Simulation summary

PBE gives cubic Mg2Ge (under 1 GPa pressure) a mean electron mass of 0.22 electron masses. In experiments on Mg2Ge (Fm-3m) at ambient pressure, the electron mass is 0.18 m_e.
PBE predicts that a sheet of InCr2FeO4Br4 (remark: not the ground state) has a mean distance to the nearest neighbour of 2.203 Å, a height between the outermost atoms of 5.600 Å, a lattice constant a of 3.903 Å, a lattice constant b of 6.898 Å and a mean distance from the Br site to its 2 nearest neighbours of 2.557 Å.